Simulation summary

a freestanding (010)-oriented HfO2 thin film 6 cation layers thick, cut from the ferroelectric orthorhombic Pca2_1 phase (c-axis polarization, substitution of 2 Cl for one O on both sides of the slab (1 per side, cell area 26 Å²)) was studied in one-shot HSE06 on r²SCAN+rVV10 orbitals and geometries (remark: not checked against measurements; the k-mesh can miss a band edge), where its IP (average of both sides) equals 8.35 eV, its mean of the top- and bottom-surface EAs equals 3.63 eV and its calculated band gap (counting any surface states) equals 4.72 eV.
Within r²SCAN+rVV10, a free-standing (010) film of 6 cation layers cut from polar orthorhombic (Pca21) ZrO2 (polar axis c, with 1 × (3 O replaced by 2 N) on each face per 27 Å² cell) (remark: not checked against measurements; the k-mesh can miss a band edge) is found to have an IP (average of both sides) of 5.33 eV, a mean of the top- and bottom-surface EAs of 2.63 eV and a calculated band gap (counting any surface states) of 2.70 eV.
Within r²SCAN+rVV10, a freestanding Hf0.5Zr0.5O2 membrane with (100) faces and 8 cation layers, derived from the tetragonal P42/nmc polymorph (indices based on a 3.6 × 3.6 × 5.2 Å unit cell, layered Hf/Zr ordering, 4 adsorbed H2O per face, 37 Å² surface cell) (remark: the same calculation in HSE06 missed its lab check; some molecules are loosely bound and turn easily; sensitive to the arrangement of H; the k-mesh can miss a band edge) is found to have an E_vac − E_VBM(bulk) averaged over both surfaces of 7.37 eV.